Sc3Ir on amorphous ZrO2 / DFT-r2SCAN (remark: a learned potential made the glass) / work function Φ of the detached electrode: 3.23 eV / work of adhesion Wad for rigid separation: 4.21 J m-2
antifluorite K2Te(111) deposited on cubic Rb2Se(111) / r2SCAN+rVV10 with HSE06 band edges / valence band lineup (film measured from the substrate): 0.265 eV / conduction band lineup (film measured from the substrate): 0.415 eV
Ti2Ta5V2Ge3C6 (space group P63/mmc) / DFT-r2SCAN / volume per atom: 12.5 A^3/atom
trirutile MgSb2O6(100) deposited on trirutile ZnSb2O6(100) / r2SCAN+rVV10 with HSE06 band edges / valence band lineup (film measured from the substrate): -0.00837 eV / conduction band lineup (film measured from the substrate): 0.452 eV
yttrium sesquioxide (space group R-3c) / G0W0@r2SCAN (with r2SCAN's spin-orbit coupling added) / calculated direct bandgap Eg,dir (G0W0 with SOC): 6.65 eV / calculated difference between the direct and fundamental band gaps (G0W0+SOC): 0.06 eV
rosiaite-type PbSb2O6(10-11) deposited on anosovite-type Ta3N5(001) / r2SCAN+rVV10 with HSE06 band edges / valence band lineup (film measured from the substrate): -1.27 eV / conduction band lineup (film measured from the substrate): -0.293 eV
MoSTe/PdSe2 bilayer / HSE06 with r2SCAN's spin-orbit shift / calculated band gap Eg of the bottom layer: 2.25 eV / calculated band gap Eg of the top layer: 1.49 eV
In2BrCl (space group Pmc21) / r2SCAN+rVV10 / B0: 21 GPa
Sc3Ir electrode on a-Al2O3 / DFT-r2SCAN (remark: a learned potential made the glass) / work function Φ of the detached electrode: 3.01 eV / work of adhesion Wad for rigid separation: 3.42 J m-2
CoNi (space group Pbcm), (021) surface / DFT-r2SCAN / workfunction: 4.80 eV
Ni5ZnGa2 (space group Cmmm) / DFT-r2SCAN / B0: 188 GPa
rhombohedral Bi2Te2Se(0001) deposited on rhombohedral Bi2GeTe4(0001) / r2SCAN+rVV10 with HSE06 band edges / valence band lineup (film measured from the substrate): -0.243 eV / conduction band lineup (film measured from the substrate): -0.290 eV
cubic ZnTe(110)/P-AuBr(001) interface / r2SCAN+rVV10 / work of separation W_sep: 0.190 J m-2 / d_min (film–substrate): 3.53 angstrom / interfacial dipole: 0.156 eV
HfTaNb2P3S (space group P3m1) / DFT-r2SCAN / formation energy from the elements: -1.19 eV/atom
α-Co2Si(101)/orthorhombic Sr2Sn(001) interface / r2SCAN+rVV10 / d_min (film–substrate): 2.52 angstrom / interfacial dipole: 2.19 eV
PdCoO2 on InAs(110) / DFT-r2SCAN / interfacial energy per unit area (γ_int): -1.27 J m-2
L12 ScRh3(110)/orthorhombic AlGaN2(100) [wurtzite (11-20)] interface / r2SCAN+rVV10 with HSE06 band edges (remark: this method failed a lab check: a barrier's change between two metals on one substrate) / electron injection barrier: 2.09 eV / hole injection barrier: 2.30 eV
In0.625Ga0.375As/Al0.5Ga0.5As0.6875Sb0.3125, pseudomorphic on In0.125Al0.875As(001) / HSE06 + spin-orbit coupling / conduction band lineup (second layer measured from the first layer): 0.915 eV / valence band lineup (first layer measured from the second layer): -0.0194 eV / calculated band gap Eg of the first layer: 0.583 eV / calculated band gap Eg of the second layer: 1.48 eV
face-centered cubic Au(111)/cubic BeSe(110) interface / r2SCAN+rVV10 with HSE06 band edges (remark: this method failed a lab check: a barrier's change between two metals on one substrate) / electron injection barrier: 1.85 eV / hole injection barrier: 1.49 eV
Fm-3m Li2S(110) on Cmc21 SrBi2Ta2O9(100) / r2SCAN+rVV10 / d_min (film–substrate): 1.81 angstrom
B1 HoAs(100)/ReO3-type ScF3(110) interface, fit 3 / r2SCAN+rVV10 with HSE06 band edges (remark: this method failed a lab check: a barrier's change between two metals on one substrate; 4f levels left out) / electron injection barrier: 0.834 eV / hole injection barrier: 7.96 eV
Ti5Ga2N (space group I4/mmm), (112) face / DFT-r2SCAN / surface energy γ: 1.91 J m-2
PrIr3Ga2 (space group P6/mmm) / DFT-r2SCAN / volume per atom: 17.5 A^3/atom
Pm-3m Fe4N(110) on I-42d ZnSiAs2(110) / r2SCAN+rVV10 (remark: this method failed a lab check: work of separation) / work of separation W_sep: 2.03 J m-2